Formula  Space group  Case  expt.  Functional  Remark  Result
Rh3CuAl4  P4/mmm  -  -  LAK  -  electronic density of states near the Fermi level (within about 0.2 eV) 0.213 states/eV per atom
TiAgAl3  P3m1  on the lattice of TiCuAl3  -  r2SCAN-L  -  electronic density of states near the Fermi level (within about 0.2 eV) 0.571 states/eV per atom
MgCoSb  No. 216  -  -  mBEEF  -  electronic density of states near the Fermi level (within about 0.2 eV) 0.815 states/eV per atom; ⟨vF⟩ 4.885 10⁵ m/s
EuGe2-type BaSi₂  -  -  -  PBEsol  -  electronic density of states near the Fermi level (within about 0.2 eV) 0.364 states/eV per atom; ⟨vF⟩ 5.924 10⁵ m/s; arithmetic mean of the Voigt and Reuss shear moduli 39.90 GPa; VRH-averaged elastic modulus E 97.30 GPa; stiffness matrix element C11 120.0 GPa; stiffness matrix element C12 36.85 GPa
Sr₂MgAlIn₂  No. 8  -  -  r2SCAN+D3(BJ)  -  electronic density of states near the Fermi level (within about 0.2 eV) 0.377 states/eV per atom
MgZnAl  No. 63  -  -  HSE06  -  electronic density of states near the Fermi level (within about 0.2 eV) 0.293 states/eV per atom
IrSnSe₄  No. 12  -  -  rVV10  -  electronic density of states near the Fermi level (within about 0.2 eV) 0.679 states/eV per atom; arithmetic mean of the Voigt and Reuss shear moduli 15.50 GPa; VRH-averaged elastic modulus E 41.79 GPa; Poisson's ratio (Voigt–Reuss–Hill average) 0.348
Heusler HfPd2Sn  Fm-3m  -  -  vdW-DF3-opt2  -  electronic density of states near the Fermi level (within about 0.2 eV) 0.405 states/eV per atom; ⟨vF⟩ 5.484 10⁵ m/s
Mg₃Y₂Lu  No. 123  -  -  PBEsol  -  electronic density of states near the Fermi level (within about 0.2 eV) 1.242 states/eV per atom; arithmetic mean of the Voigt and Reuss shear moduli 21.45 GPa; VRH-averaged elastic modulus E 55.37 GPa; stiffness matrix element C11 53.97 GPa; stiffness matrix element C12 38.63 GPa; stiffness matrix element C13 39.51 GPa
BaNiRhGe₂  No. 119  -  -  r2SCAN  -  electronic density of states near the Fermi level (within about 0.2 eV) 0.602 states/eV per atom; intraband plasma frequency ωp (isotropic average) 3.419 eV; intraband plasma frequency ωp (E ∥ ab) 3.911 eV; Drude ħω_p (c-axis component) 2.113 eV; directionally averaged resistivity–mean free path product 16.78 10⁻¹⁶ Ω m²; product of resistivity and electron mean free path in the ab plane 12.91 10⁻¹⁶ Ω m²
Mg₂Zn₃Al  No. 166  under biaxial strain of +1.6% in the (0001) plane  -  r2SCAN  -  electronic density of states near the Fermi level (within about 0.2 eV) 0.316 states/eV per atom; ΔE vs. the undeformed cell 3.013 meV per atom; half-trace of the in-plane stress tensor (compression negative) 1.701 GPa
CuPtNiAl3  P4mm  -  -  r2SCAN  -  electronic density of states near the Fermi level (within about 0.2 eV) 0.277 states/eV per atom
Cu3Au-type MnNi₃  -  -1% uniaxial deformation along [001]  unstrained MnNi3 (Pm-3m): ordered moment = 3.15 μB (for Mn, atomically ordered alloy, approximate value)  PBEsol  -  electronic density of states near the Fermi level (within about 0.2 eV) 1.140 states/eV per atom; ⟨vF⟩ 2.381 10⁵ m/s; spin polarisation of the electronic states near the Fermi level 14.41 %; max. atomic spin moment ms 3.041 μB; ΔE vs. the undeformed cell 0.594 meV per atom; σ_uniaxial (tensile > 0) -1.719 GPa
CuTa₂Sb₃  No. 115  fixed CuZr₂Sb₃ cell  -  r2SCAN  -  electronic density of states near the Fermi level (within about 0.2 eV) 0.585 states/eV per atom
HfTaNi₄Si₄  No. 65  P = 20 GPa  -  r2SCAN  -  electronic density of states near the Fermi level (within about 0.2 eV) 0.496 states/eV per atom
Au₂Ge₂BiSb  No. 6  [001] axis strained by +1%, remaining dimensions unchanged  -  HSEsol  doubtful: it relaxed to a cell whose proportions differ from the given one's by over 8%  electronic density of states near the Fermi level (within about 0.2 eV) 0.385 states/eV per atom; ΔE vs. the undeformed cell 0.636 meV per atom; σ_uniaxial (tensile > 0) 0.914 GPa
MoSi2-type Ti₂Pd  No. 139  under biaxial strain of -0.75% in the (110) plane  -  PBEsol  -  electronic density of states near the Fermi level (within about 0.2 eV) 0.606 states/eV per atom; ⟨vF⟩ 4.221 10⁵ m/s; ΔE vs. the undeformed cell 1.294 meV per atom; half-trace of the in-plane stress tensor (compression negative) -1.893 GPa
Mg₄RhAg  No. 123  P = 1.5 GPa  -  HISS+SOC  -  electronic density of states near the Fermi level (within about 0.2 eV) 0.214 states/eV per atom
TaTiCo₆  No. 123  -  -  r2SCAN  doubtful: the average over energy may be far from the value at the Fermi level itself, and can even change the other way  electronic density of states near the Fermi level (within about 0.2 eV) 0.796 states/eV per atom
Ag₂ZnPbS₂Te₂  No. 42  -  -  HSE06  -  electronic density of states near the Fermi level (within about 0.2 eV) 0.138 states/eV per atom
VPd2Au  P4/mmm  -1.5% uniaxial strain along [100]  -  TM  -  electronic density of states near the Fermi level (within about 0.2 eV) 0.858 states/eV per atom; ⟨vF⟩ 4.227 10⁵ m/s; σ_uniaxial (tensile > 0) -4.212 GPa
ZrWS3Se  P3m1  -  -  LDA+SOC  -  electronic density of states near the Fermi level (within about 0.2 eV) 0.290 states/eV per atom
VNbMoP3  R3  -1.6% biaxial strain in the (0001) plane  -  HSE06  -  electronic density of states near the Fermi level (within about 0.2 eV) 0.409 states/eV per atom; ΔE vs. the undeformed cell 7.041 meV per atom; half-trace of the in-plane stress tensor (compression negative) -5.066 GPa
NbNi₄Ga  No. 12  under biaxial strain of +2% in the (010) plane, other dimensions fixed  -  r2SCAN-L  -  electronic density of states near the Fermi level (within about 0.2 eV) 0.742 states/eV per atom
Ti₃TaO  No. 221  -  -  N12  -  electronic density of states near the Fermi level (within about 0.2 eV) 0.841 states/eV per atom; arithmetic mean of the Voigt and Reuss shear moduli 59.07 GPa; VRH-averaged elastic modulus E 159.5 GPa; stiffness matrix element C11 223.5 GPa; stiffness matrix element C12 154.6 GPa; stiffness matrix element C44 84.74 GPa
Mg₂Sc₆CO  No. 225  -  -  r2SCAN  -  electronic density of states near the Fermi level (within about 0.2 eV) 0.889 states/eV per atom
YNiLiSi₂  No. 119  -  -  LDA  -  electronic density of states near the Fermi level (within about 0.2 eV) 0.421 states/eV per atom
ZrPtPd₂  No. 123  -  -  SCAN  -  electronic density of states near the Fermi level (within about 0.2 eV) 0.233 states/eV per atom; ⟨vF⟩ 3.251 10⁵ m/s
LaCo₂Ga₂B  No. 123  +3.38% shear, axes [100] and [001]  -  LDA  -  electronic density of states near the Fermi level (within about 0.2 eV) 0.693 states/eV per atom; spin polarisation of the electronic states near the Fermi level 7.65 %; max. atomic spin moment ms 0.602 μB
V₂RhGa  No. 123  -  -  PBEsol+SOC  -  electronic density of states near the Fermi level (within about 0.2 eV) 1.088 states/eV per atom
Hf₃S₂SeTe₃  No. 146  under biaxial strain of -2% in the (0001) plane  -  rVV10  -  electronic density of states near the Fermi level (within about 0.2 eV) 0.276 states/eV per atom; ΔE vs. the undeformed cell 7.416 meV per atom; half-trace of the in-plane stress tensor (compression negative) -2.287 GPa
Cd₅SSe₂Te₂  No. 160  -  -  r2SCAN  -  electronic density of states near the Fermi level (within about 0.2 eV) 0.161 states/eV per atom